{"compound": "Rb2SeCl6", "space_group": "Fm-3m", "system": "share: 29", "method": "PBE0 with 29% exact exchange", "PBE0 gap (29% EXX) [eV]": 4.04}